[r²SCAN+rVV10] wurtzite Al0.75Sc0.25N containing 8.33 at.% yttrium relative to total cations, (0001) film at -2% biaxial strain, one quasi-random Al32Sc12Y4N48 cell, uniform polarization reversal through the layered hexagonal structure (remark: not checked against measurements): ΔEsw (switching barrier) = 419.7 meV per formula unit, total energy change on polarization reversal with the dopant configuration frozen = 15.0 meV per formula unit
[LDA] Pca2₁ ZrO2 with 18.8% Ce on the cation sites, stress-free, one quasi-random Zr26Ce6O64 cell, lowest unconstrained path found for polarization reversal in 32 formula units (remark: not checked against measurements): ΔEsw (switching barrier) = 1.6 meV per formula unit
[LDA] charge-compensated Al/Ce co-doped polar orthorhombic Hf0.5Zr0.5O2 (Pca2_1) with Al on 6.25% and Ce on 3.12% of cation sites and vacancies on 1.56% of O sites, stress-free, one quasi-random Zr15Hf14Al2CeO63 cell, uniform polarization reversal with oxygen crossing the cation planes, through Pbcm (remark: not checked against measurements): ΔEsw (switching barrier) = 137.6 meV per formula unit, total energy change on polarization reversal with the dopant configuration frozen = 22.4 meV per formula unit, Psp (half the switching charge along c) = 74.2 μC cm⁻²
[r²SCAN] wurtzite AlN with Dy on 8.33% of the cation sites, stress-free, one quasi-random Al44Dy4N48 cell, uniform polarization reversal through the layered hexagonal structure (remark: not checked against measurements): ΔEsw (switching barrier) = 232.9 meV per formula unit, total energy change on polarization reversal with the dopant configuration frozen = 0.6 meV per formula unit, Psp (half the switching charge along c) = 127.2 μC cm⁻²
[LDA] polar orthorhombic (Pca21) HfO2 with Ce on 6.25% of the cation sites, (001) film at 0% biaxial strain, one quasi-random Hf30Ce2O64 cell, uniform polarization reversal through the tetragonal structure (remark: not checked against measurements): ΔEsw (switching barrier) = 66.7 meV per formula unit, total energy change on polarization reversal with the dopant configuration frozen = 3.1 meV per formula unit, Psp (half the switching charge along c) = 53.9 μC cm⁻²
[r²SCAN] Y,Nb-codoped polar orthorhombic ZrO2 (Pca2₁) with 6.25% Y and 6.25% Nb on the cation sites, (001) film at 0% biaxial strain, one quasi-random Zr28Y2Nb2O64 cell, uniform polarization reversal with the polar and spacer layers swapping roles (remark: not checked against measurements): ΔEsw (switching barrier) = 30.5 meV per formula unit, total energy change on polarization reversal with the dopant configuration frozen = -1.6 meV per formula unit, Psp (half the switching charge along c) = 50.9 μC cm⁻²
[HSE06 on r²SCAN+rVV10 geometries] polar orthorhombic (Pca21) HfO2 with uncompensated vacancies on 3.12% of the O sites, stress-free, Hf32O62 cell, uniform polarization reversal with the polar and spacer layers swapping roles (remark: not checked against measurements; may be too low, as this method's own top may lie elsewhere; another path to the same state is lower): ΔEsw (switching barrier) = 67.9 meV per formula unit
[HSE06 on r²SCAN+rVV10 geometries] Y,Ta-codoped polar orthorhombic Hf0.5Zr0.5O2 (Pca2₁) with 6.25% Y and 6.25% Ta on the cation sites, stress-free, one quasi-random Hf14Zr14Y2Ta2O64 cell, uniform polarization reversal through the tetragonal structure (remark: not checked against measurements): ΔEsw (switching barrier) = 50.6 meV per formula unit